Calculated properties

crystal  system  method  remark  result
amorphous InGaZnO_x (In/Ga/Zn molar ratio 1/3/2)  O atom (bonded to 2 Ga and 2 Zn at 1.91 to 2.12 Å), defect-free, quenched sample 6  HSE06 on r2SCAN geometries  such values missed their lab check; a learned potential made the glass; the sign means little, as η is near 1  ¹⁷O quadrupolar coupling constant C_Q 3.10 MHz
glassy Ga2O3  Ga atom (bonded to 4 O; to 5 O without the defect; 3.28 Å from the defect) at an O vacancy holding two H (charge +2; as one H on metal and a hydroxyl; the missing O was bonded to 3 Ga; nearest metals Ga at 1.8 Å, Ga at 1.8 Å, Ga at 2.3 Å, Ga at 2.9 Å and Ga at 3.3 Å)  r²SCAN  not checked against measurements; a learned potential made the glass; without the cell's charged background, about 0.2 eV higher per unit of positive charge; with the core hole its sign may differ  initial-state Ga 1s core-level binding energy shift relative to the Ga average in the defect-free film 0.18 eV; initial-state ΔBE(Ga 1s) vs. the same atom without the defect 0.29 eV
amorphous Ga-Zn oxide (Ga:Zn = 1:1)  Zn atom (bonded to 4 O; 3.57 Å from the defect) at an O vacancy (charge +2; the missing O was bonded to 2 Ga and 2 Zn; nearest metals Ga at 1.9 Å, Zn at 2.2 Å, Zn at 2.3 Å, Ga at 3.3 Å and Zn at 3.6 Å)  r²SCAN  not checked against measurements; a learned potential made the glass; includes a lasting rearrangement of the glass; without the cell's charged background, about 0.2 eV higher per unit of positive charge; with the core hole its sign may differ  initial-state Zn 1s core-level binding energy shift relative to the Zn average in the defect-free film -0.26 eV; initial-state ΔBE(Zn 1s) vs. the same atom without the defect 0.07 eV
*CH3CHO → *CH3CO + *H on the Al/Ru-terminated RuAl(110) facet  -  harmonic transition-state theory on optB88-vdW//rev-vdW-DF2  the same calculation in rev-vdW-DF2 missed its lab check on barriers  log10 of the forward rate coefficient in s⁻¹ at 200 °C 13.0; log10 of the forward rate coefficient in s⁻¹ at 300 °C 13.0; log10 of the forward rate coefficient in s⁻¹ at 400 °C 12.9; log10 of the reverse rate constant in s⁻¹ at 300 °C, per site at unit coverages 7.1; log10 of the reactive sticking coefficient at 300 °C 0.0
Pd diffusion along the Σ7 (21-30)[0001] symmetric tilt grain boundary in hcp Ru  -  RPBE  the same calculation in r2SCAN missed its lab check; may depend on the cell's width  activation energy in the easiest direction minus the bulk value -1.67 eV; activation energy in the easiest direction minus the bulk value, plus the segregation energy -2.46 eV
amorphous HfSiO4  reaction Hf-O + CH3OH → Hf-OCH3 + H-O of one molecule with one Hf-O bond, at one 2 Å bond picked for a low transition state, with the attacked Hf bonded to 6 O, and the leaving O to 1 Si and 1 Hf at an angle of 164° to the bond, before the molecule comes  r2SCAN+rVV10  a learned potential made the glass  Bader charge on the attacked Hf atom 2.65 e; AIM charge on the departing oxygen atom -1.49 e
solid Y(thd)3(C7H10N2) (C7H10N2 has SMILES CN(C)c1ccncc1)  molecular crystal, space group P21, 2 formula units per primitive cell, hypothetical packing copied from the Tb analogue  rev-vdW-DF2  this method missed its lab check on differences between like compounds; this functional's sublimation energies depend on the pseudopotentials  electronic sublimation energy (no vibrational corrections) 217.9 kJ/mol; molar enthalpy of sublimation at T = 298 K, taken as the electronic sublimation energy minus 2RT 212.9 kJ/mol; energy required to separate the crystal into isolated molecules frozen at their crystal geometry 238.9 kJ/mol; single-molecule energy change on optimisation in vacuo from the solid-state geometry -21.0 kJ/mol
β-Si3N4(0001) facet functionalized with F at 6.0/nm² and NH at 6.0/nm²  ligand transfer F* + Hhfac → hfac* + HF, which hands hfac to a top Si atom (originally bonded to 3 N and 1 F), 1.50 nm² cell  RPBE//r2SCAN+rVV10  r2SCAN+rVV10 missed its lab check on barriers  E(TS) − E(adsorbed state) 2.61 eV; saddle-point energy relative to the separated reactants 2.93 eV; reverse activation barrier relative to the adsorbed products 1.27 eV; E_a,overall (largest rise from any state to a later one, incl. desorption) 2.93 eV
sapphire (Al2O3)  La_Al-C_O complex, charge -1, spin 1/2, about C1 symmetry, nucleus: Al with 5 O at 1.84 to 2.07 Å and 1 C at 1.91 Å, 1.91 Å from the atom with the most spin  DD-PBE0 on HSE06 geometries  -  quadrupole coupling constant C_Q(²⁷Al) -14.5 MHz; atomic spin population (Voronoi partitioning) 0.010 electrons
clean p(2×2)-reconstructed Si0.5Ge0.5(100) surface with asymmetric dimers  Zr atom (bonded to 4 Cl, and to 2 Ge of the surface) of intact adsorbed ZrCl4, coverage 0.82 per nm²  r2SCAN on r2SCAN+rVV10 geometries  one random arrangement of the alloy  Bader atomic charge q(Zr) in the electronic ground state 2.20 e
hydroxylated wurtzite ZnO(0001) (5.6 bridging OH/nm²)  surface Zn atom (bonded to 4 O, and to Cl of the adsorbate; 1.2 Å below the adsorbate-free surface's top heavy atom) beside reacted TaCl5 (split into Cl4Ta (on O and Zn) and Cl (on Zn)), coverage 0.92 per nm²  PBEsol ΔSCF on r2SCAN+rVV10 geometries  its lab check passed, but had no case like this; the slab has an unscreened polarization field; the slab's own field lowers the top's lines by roughly 0.2 eV against the substrate's; other products may be lower  E_B(Zn 2p3/2) − E_B(substrate Zn 2p3/2) 0.21 eV
diamond (Fd-3m) with Te on 3.12% of the C sites (5.5×10²¹ cm⁻³)  periodic array of neutral dopants, at the undoped r2SCAN lattice, site symmetry 3m, no spin-orbit coupling  r²SCAN  not checked against measurements; another form is close in energy, and other methods may prefer it; its carriers are neither clearly free nor bound  mean energy of the Te p level in the conduction band above the valence band edge 5.09 eV; bottom of the Te p level in the conduction band (above the valence band edge) 4.80 eV; top of the Te-p-derived conduction-band states above the valence band maximum 5.59 eV; percentage filling of the Te-p level within the conduction band 0.0 %; share on Te of the Te p level in the conduction band 32 %
Si–O bond cleavage in SiF3-OSiF3 (a cluster model of SiO2) by HF2⁻ in aqueous solution  3 further explicit waters, etchant at 1 mol/L, associative path  PBE0-D3(BJ)/SMD//B3LYP-D4  this method missed its lab check; rough, as its top isn't a saddle  Δ‡G at 25 °C (greatest increase from the reactants or any preceding local minimum) 30.2 kJ/mol; per-bond log10 TST rate (rate in s⁻¹) for 1 M etchant at T = 25 °C 7.5
Si40C44H60 model of a-SiC:H at 42 at% H  reaction Si-Si + CH3OH → Si-OCH3 + H-Si of one molecule with one Si-Si bond, at one 2.47 Å bond picked as typical, with the attacked Si bonded to 3 C and 1 Si, and the leaving Si to 3 C and 1 Si at angles of 94°, 119° and 126° to the bond, at the transition state  r2SCAN+rVV10  the glass is a bond-switching model  Bader charge on the attacked Si atom 2.50 e; AIM charge on the departing silicon atom 2.24 e; net Bader charge on the reacting molecule's O -1.22 e; QTAIM charge of the transferred H atom -0.12 e
hydroxylated m-HfO2(001) with 7.6 bridging OH/nm²  band of the antisymmetric Hf-O stretch of OH bonded to two Hf (mixed with the antisymmetric Hf-O stretch of O bonded to two Hf and Mo; 2 modes per cell) at the reacting site before the step O-H* + O-MoO2Cl* → (O)2MoO2* + HCl (earlier: MoO2Cl2 binds at O-H and loses Cl as HCl), 1.1 nm² cell  PBEsol  -  mean internuclear distance r of the bonds taking part in the stretch 2.080 Å
Hf2Si2O5N2 with an amorphous structure  reaction Si-N + HBr → Si-Br + H-N of one molecule with one Si-N bond, at the bond with the lowest transition state found  r2SCAN on r2SCAN+rVV10 geometries  barely checked against measurements; a learned potential made the glass; probably about 0.2 eV too low, to judge by coupled cluster on molecules; the search is unsure in glasses with a metal; the molecule may have easier ways to react; the attacked bond doesn't fully break; a higher saddle may lie on the way; includes the molecule's move from another atom, where it may react more easily  ΔE‡ relative to the molecule's lowest minimum beside the bond 0.41 eV